Computed values

Calculations on randomly distributed Pd_Mo substitutional defects in Mo (molybdenum) in Im-3m, #229 (concentration of 12.0 per 100 host sites, no thermal vibrations, isotropic average) with LDA + Kubo-Greenwood on PBEsol geometries yield a residual electrical resistivity of 55.7 μΩ·cm and a residual resistivity per unit defect concentration of 4.6 μΩ cm per % of sites. With PBEsol, we obtain for the band of the O-H stretch of hydrogen-bonded OH bonded to Si (one mode per cell) at the reacting site after the step O-HfCl3* + O → O-HfOCl2* + Cl (earlier: HfCl4 binds at O-H and loses Cl as HCl) on α-cristobalite SiO2(101) surface with 4.9 single silanol groups per nm² (cell area 1.6 nm²) (remark: such values missed their lab check in r2SCAN+rVV10; the product may have lower forms) a harm. freq. of 2879 cm^-1. Calculations on an O atom (bonded to 3 Al at 1.75 to 1.84 Å; 2.8 Å from the defect's centre; 3.6 Å into the amorphous Al2O3 from the electrode's outer plane) at interstitial O (2.0 Å into the amorphous Al2O3 from the electrode's outer plane) in a stack of metal-insulator-metal stack (amorphous Al2O3, TaN(001) electrodes, O excess of 4.8 atoms/nm²) with r2SCAN ΔSCF (remark: atoms' shifts narrowly missed their lab check; one small model of the interface; the stack has a lower, rebuilt form; includes a wider rearrangement of the stack; atoms move off their sites) yield an O 1s core-level shift (CLS) referenced to the same atom in the defect-free cell of 0.64 eV. With r2SCAN-D4//ωB97X-D3(BJ), we obtain for the gas-phase dissociation PtMe2(PMe3) → PtMe2 + PMe3 (remark: not checked against measurements) a bond dissociation energy at 0 K of 1.81 eV.